Simulation summary

PBEsol predicts that CaZnAl2 in #166 has a K_0 of 49 GPa. PBEsol gives CaCoPH in R-3m a K_0 of 93 GPa. MACE-MPA-0+D3(BJ) (machine-learned potential) gives Hg6SeS5 in P1 a K_0 of 26 GPa. PET-OMat-S (machine-learned potential) gives In2BiTe in #166 a K_0 of 42 GPa. HSE06 predicts that ScHgGaAl in #47 has a K_0 of 84 GPa. PET-OMat-S+D3(BJ) (machine-learned potential) gives Ba2TcH7 in Cm a K_0 of 38 GPa. MACE-MPA-0 (machine-learned potential) gives NbNi3Al4 in #6 a K_0 of 150 GPa. PBEsol gives Ti6As in P-31m a K_0 of 100 GPa. GFN1-xTB (tight binding) gives InB3N4 in #215 a K_0 of 249 GPa. PET-OMat-S (machine-learned potential) predicts that Ni6SnSb in P-6m2 has a K_0 of 168 GPa. PET-MAD-S 1.6 (machine-learned potential) predicts that Pt3Pd3Ag3InGa2 in Cmm2 has a K_0 of 134 GPa. PBEsol gives CoNi3 in #166 a K_0 of 234 GPa.